DFT results

formula & symmetry & case & theory & remark & result \\
\hline
silylation channel of the gas-phase AlCl₃ + SiHCl₃ reaction leading to Al(SiCl₃)Cl₂ + HCl & - & - & transition-state theory with Eckart tunneling on ωB97M-V//ωB97X-D3(BJ) & not checked against measurements & log10 of the high-pressure-limit rate constant (cm³ molecule⁻¹ s⁻¹) at 100 °C -38.3; log10 of the high-pressure-limit rate constant (cm³ molecule⁻¹ s⁻¹) at 200 °C -33.3; log10 of the high-pressure-limit rate constant (cm³ molecule⁻¹ s⁻¹) at 300 °C -30.0; log10 of the high-pressure-limit rate constant (cm³ molecule⁻¹ s⁻¹) at 400 °C -27.7 \\
pristine molybdenum (110) substrate & - & C atom (bonded to H, N and 2 C; one of 2 alike) of intact adsorbed SiH3(NiPr2), at a coverage of 0.89/nm² & PBEsol ΔSCF on r²SCAN+rVV10 geometries & not checked against measurements; at best metastable, as a reacted form is lower & core-level C 1s binding-energy shift (relative to C bonded to H, N and 2 C in gaseous SiH3(NiPr2), after adding the adsorbate-free surface's work function) -0.95 eV \\
BN & F4̄3m & Naᵢ center & r²SCAN with HSE06 band edges & the carriers may be the host's own; a lower state may be missing; such peaks were too low in GaN & emission maximum assuming radiative hole capture by a center of charge 0 3.13 eV \\
amorphous In-Ga-Zn-O (In:Ga:Zn = 1:1:4) & - & O atom (bonded to 1 In, 1 Ga and 2 Zn at 1.90 to 2.17 Å), non-defective cell, melt-quench realization 1 & HSE06 on r²SCAN geometries & such values missed their lab check; a learned potential made the glass & C_Q(¹⁷O) -2.13 MHz \\
a-SiO₂ with an OH site density of 4.1 sites/nm² & - & reaction O-H* + SiH(NMe2)3 → O-SiH(NMe2)2* + HNMe2 (SiH(NMe2)3 = tris(dimethylamino)silane) at a full inhibitor layer of (dimethylamino)trimethylsilane (bound by SiMe3(NMe2) + H* → SiC3H9* + C2H7N; 2.8 per nm²), in-plane cell area 1.45 nm², pressure of the gas 10 Pa & transition-state theory on ωB97M-V//r²SCAN+rVV10 & not checked against measurements; a higher saddle may lie on the way; an unconfirmed saddle; one patch of a glass that a learned potential made; the slab has a lower form; with estimated vibrations & Arrhenius activation energy of the reaction from the adsorbed state at 250 °C 2.04 eV; log10[k(250 °C)/s⁻¹] for the adsorbed precursor state reacting -8.7; log10 γ (γ = reaction probability per collision) at 250 °C -21.2 \\
amorphous form of In₂O₃ & - & O atom (bonded to 3 In at 2.05 to 2.09 Å), non-defective cell, melt-quench realization 4 & r²SCAN with semicore states & such values missed their lab check; a learned potential made the glass & C_Q(¹⁷O) 4.45 MHz \\
surface reaction cyclo[C(CH₂CH₃)(O)CHCCHCH](a) → CH₃CH₂C(O)CHCCHCH(a) on the Ir(211) facet & - & - & harmonic transition-state theory on RPBE//rev-vdW-DF2 & - & lg(k_fwd/s⁻¹) at 200 °C 5.0; lg(k_fwd/s⁻¹) at 300 °C 6.5; lg(k_fwd/s⁻¹) at 400 °C 7.6; log10(k_rev/s⁻¹) at 300 °C -1.4 \\
a C dangling bond (backed by three Si) near the interface of SiO2 on the polar faces of 4H-SiC (model 4) & - & 0.8 Å into the 4H-SiC from interface 2, the C face, (000-1), of 4H-SiC against SiO2, total charge 0, reaction: C• + H2 → C-H + H & r2SCAN & one path at one site in one model; the same calculation in HSE06 missed its lab check & ETS relative to neutral DB + H₂(g) 0.99 eV; reaction energy from isolated reactants to isolated products 0.33 eV \\